Computed values

Within HSE06, As-site C (C<sub>As</sub>) in hexagonal CaGa<sub>2</sub>As<sub>2</sub> [P6<sub>3</sub>/mmc] is found to have a (0/−) thermodynamic transition level above the valence band edge of 0.00 eV and a (0/−) thermodynamic transition level below the conduction band edge of 0.48 eV.